DFT results

Within RPBE ΔSCF on r2SCAN+rVV10 geometries, a surface Ir atom (bonded to 9 Ir, and to N of the adsorbate; 0.1 Å above the adsorbate-free surface's top heavy atom) beside the adsorbed product of the step NMe2* → MeN=CH2* + H* (earlier: NMe2 is adsorbed alone) on clean Ir(111) surface (0.98 nm⁻² coverage) (remark: its lab check passed, but had no case like this; the product may have lower forms) is found to have an Ir 4f7/2 core-level binding energy relative to EF (calibrated against one experimental peak) of 60.68 eV and an Ir 4f7/2 relative binding energy (substrate line set to zero) of -0.12 eV.